hexagonal Nb2CuZn3 [P63/mmc], V_Cu^{0} defect, pure-element reservoirs, 36-atom supercell; DFT (PBEsol); energy of formation: 1.8 eV
monoclinic Mg2Pb5S7 [C2/m], S_i^{0} defect, pure-element reservoirs, 42-atom supercell; r2SCAN meta-GGA; energy of formation: 1.6 eV
tetragonal Rb2AgAuH6 [I4/mmm], V_Rb^{0} defect, pure-element reservoirs, 40-atom supercell; DFT (PBEsol); energy of formation: 3.1 eV
tetragonal Cs2BrClF2 [I4mm], V_Cs^{0} defect (site 1 of 2), pure-element reservoirs, 30-atom supercell; AM05 (remark: doubtful: it includes the strain energy of another functional's geometry); energy of formation: 5.2 eV
trigonal SrMnTeO6 [P312], Kr_i^{0} defect, pure-element reservoirs, 27-atom supercell; r2SCAN meta-GGA; energy of formation: 4.7 eV
triclinic Ti2Nb8Ge3Si3 [P1], H_i^{0} defect, pure-element reservoirs, 32-atom supercell; OFR2 (remark: doubtful: it includes the strain energy of another functional's geometry); energy of formation: -0.4 eV
MgPtAs [F-43m], neutral As-on-Pt antisite, 48-atom cell, from the pure elements; r²SCAN+SOC (remark: doubtful); energy of formation: 1.0 eV
monoclinic Sr2CoZnO2Se2 [Cm], V_Co^{0} defect, pure-element reservoirs, 32-atom supercell; HSE06 hybrid DFT (remark: doubtful: it includes the strain energy of another functional's geometry); energy of formation: 4.8 eV
trigonal TiMn2S6 [P-3m1], V_S^{0} defect (site 2 of 3), pure-element reservoirs, 36-atom supercell; r2SCAN meta-GGA (remark: doubtful: it includes the strain energy of another functional's geometry); energy of formation: 1.3 eV
monoclinic Sr2ZrSnO6 [C2/m], V_Sr^{0} defect, pure-element reservoirs, 30-atom supercell; HSE06 hybrid DFT (remark: doubtful: it includes the strain energy of another functional's geometry); energy of formation: 10.6 eV
rhombohedral MgIn2GeO6 [R3], Mg_In^{0} defect (site 1 of 2), pure-element reservoirs, 40-atom supercell; DFT (PBEsol); energy of formation: -0.2 eV
Pb5SnS5Se [Pm], neutral S vacancy (site 3 of 5), 24-atom cell, from the pure elements; PET-OMAD-S (machine-learned potential); energy of formation: 2.0 eV